First-principles data

At the DFT (r2SCAN) level, tetragonal perovskite lead titanate ((110) in-plane biaxial strain of +2%) shows a strain energy Es of 6.039 meV per atom and an average in-plane stress (σxx + σyy)/2 (tensile > 0) of 3.530 GPa.